- a free-standing (010) film of 6 cation layers cut from polar orthorhombic (Pmn21) HfO2, indexed on a 3.4 × 5.1 × 3.8 Å cell, with 1 H2O taken up on each face per 26 Å² cell: r²SCAN on r²SCAN+rVV10 geometries (remark: not checked against measurements) excess energy over the bulk monoclinic (P21/c) polymorph and free H₂O molecules at 0 K 233.9 meV per cation, ΔE_bulk of the parent phase relative to the m-phase (P21/c) 125.0 meV per cation